Simulation summary

Formula & Case & Functional & Remark & Result \\
\hline
(01-12) GaF3 at the fivefold site & ligand transfer F* + HI → I* + HF, which hands I to a top Ga atom (originally bonded to 5 F), 2.01 nm² surface cell & r2SCAN+rVV10 & - & ZPE contribution to the adsorption energy of the unreacted adsorbed state 0.05 eV \\
a-SiO2 surface, F surface density 4.1 nm⁻² & etch step (*O)2SiF2 + F(g) → (*O)SiF3 + *O• (F• breaking the Si-O back bond, from the Si side; once the site has reacted with 1 HF), initial Si site coordination: 2 F at 1.56/1.57 Å + 2 O at 1.60/1.60 Å, A_cell = 1.45 nm² & r2SCAN+rVV10 & one patch of a glass that a learned potential made; one site of one small amorphous model; the surface is metastable, as it has a lower form & ZPE contribution to the adsorption energy of the unreacted adsorbed state 0.03 eV; ZPE(product) − ZPE(separated reactants) 0.02 eV \\
Si(100) 2×1 with both atoms of every dimer bearing one Cl & etch step (*Si)2(*SiCl)SiCl + Cl(g) → (*Si)2SiCl2 + *SiCl• (Cl• breaking the Si-Si dimer bond; biaxially strained by +2%), 1.23 nm² surface cell & r2SCAN+rVV10 & without the halogen atom's spin-orbit coupling & ZPE contribution to the adsorption energy of the unreacted adsorbed state 0.01 eV; ZPE(product) − ZPE(separated reactants) 0.03 eV \\
H-covered diamond(110) & reaction Cl(g) + H* → HCl(g) (abstraction by a radical) at a surface C atom, 1.07 nm² cell & r2SCAN+rVV10 & the surface has already gained unpaired spins & change in the pre-reaction adsorption energy on including ZPE 0.01 eV \\
a-HfO2 surface, F surface density 6.7 nm⁻² & etch step *HfF4 + HCl(g) → *HfF4-Cl + H (on 1 O), where Cl is shared with Hf (HCl splitting its H-Cl bond), bonded neighbors of one Hf in the initial state: O (1.96, 2.03, 2.03 Å), F (2.16, 2.18, 2.25, 2.43 Å), lateral cell area 1.19 nm² & r2SCAN+rVV10 & one patch of a glass that a learned potential made; one site of one small amorphous model; the surface is metastable, as it has a lower form & ZPE contribution to the adsorption energy of the unreacted adsorbed state 0.05 eV \\
bare Ti(0001) & reaction WCl5 → WCl4* + Cl* (dissociative adsorption), 1.19 nm² cell & r2SCAN+rVV10 & may bind too weakly, as it quenches the slab's magnetism in r2SCAN+rVV10; r2SCAN+rVV10's magnetism here may be an artefact & change in the pre-reaction adsorption energy on including ZPE 0.03 eV \\
β-Si3N4(10-10) with NH2 and NH coverages of 4.5 and 4.5 nm⁻² & etch step (*N)SiF3 + HCl(g) → *NH + SiClF3(g) (HCl breaking the last Si-N back bond; once the site has reacted with 2 HF; the site also has a dative bond to *NH2), 1.32 nm² surface cell & r2SCAN+rVV10 & a lower adsorbed state, with the proton already passed, may exist & ZPE(adsorbed reactant state) − ZPE(separated reactants) 0.05 eV \\
GaN(0001), with OH on three in four of the top Ga atoms and H2O on the rest & reaction O-H* + SiH3(NiPr2) → O-SiH3* + HNiPr2 (first ligand exchange), 1.05 nm² cell & r2SCAN+rVV10 & the polar slab has an unscreened field & change in the pre-reaction adsorption energy on including ZPE 0.01 eV \\
bare wurtzite ZnO(10-10) & reaction SiH2Cl2 → SiH2Cl* + Cl* (dissociative adsorption), 1.34 nm² supercell & r2SCAN+rVV10 & includes a rearrangement of the surface & vibrational zero-point contribution to the adsorption energy ΔE_ads in the pre-reaction complex 0.04 eV \\
adsorbate-free Ir(111) & reaction CoCp2 → Co(C5H5)* + C5H5* (dissociative adsorption), 1.02 nm² surface cell & r2SCAN+rVV10 & - & change in the pre-reaction adsorption energy on including ZPE 0.04 eV; ZPE contribution to the overall reaction energy, from the separated reactants to the product 0.00 eV \\
bare zinc-blende ZnS(110) & etch step *ZnF + HF(g) → *ZnF-F + H (on 1 S) (HF splitting its H-F bond; once the site has reacted with 1 HF), 1.22 nm² cell & r2SCAN+rVV10 & - & ZPE contribution to the adsorption energy of the unreacted adsorbed state 0.05 eV; ZPE(product) − ZPE(separated reactants) 0.01 eV \\
W(110) with an ordered (2×1) O adlayer in triply coordinated sites at θ = 1/2 & reaction WF6 → WF5* + F* (dissociative adsorption), 1.13 nm² surface cell & r2SCAN+rVV10 & - & change in the pre-reaction adsorption energy on including ZPE -0.02 eV \\